Computed values

formula	theory	remark	E$_{ad}$, free-atom reference (negative for exothermic adsorption) [eV]
isolated Mo adatom on W(110) with 25% Mg in the top layer	RPBE	the same calculation in r2SCAN+rVV10 missed its lab check on metal adatoms; the added element's arrangement is assumed	-5.232
a single Pt adatom on Ru(0001)	RPBE	the same calculation in r2SCAN+rVV10 missed its lab check on metal adatoms	-4.638
single B adatom on the Cu(111) surface	PBEsol	not checked against measurements	-4.613
Ru on Rh(111)-supported pseudomorphic bilayer Ir (one adatom)	r²SCAN+rVV10	this method missed its lab check on metal adatoms; the program warned about an electronic state; functionals disagree on its spin; the slab's magnetism may be an artefact; the added element's arrangement is assumed	-5.008
one W adatom on pseudomorphic 2 ML W/Mo(110)	r²SCAN+rVV10	this method missed its lab check on metal adatoms; the added element's arrangement is assumed	-6.814
a single Ir adatom on Ir(111) with Mo in a quarter of its top layer	RPBE	the same calculation in r2SCAN+rVV10 missed its lab check on metal adatoms; the added element's arrangement is assumed	-5.425
adsorbed Pd monomer on fully H-capped Si(111) (one H per topmost Si)	HSE06+D3(BJ)//r²SCAN+rVV10	the same calculation in r2SCAN+rVV10 missed its lab check on metal adatoms; it lies within the top layers, so is no ordinary adatom	-3.043
single B adatom on one-layer MoS$_{2}$	rev-vdW-DF2	not checked against measurements; the adatom is metastable, as it's lower once it enters or rearranges the surface	-2.736